Crystal & Theory & Remark & Excess energy of Ga on a substitutional site over the most favorable Ga configuration there [eV] & E(Ga_Cu + V_Cu pair) − E(most stable Ga state there) [eV] & Energy difference between the Ga interstitial or interstitialcy and the most stable state of Ga there [eV] \\
\hline
Ga migration along the Σ5 (310)[001] symmetric tilt grain boundary in fcc Cu & r2SCAN & this method missed its lab check & 0.00 & 0.58 & 0.31 \\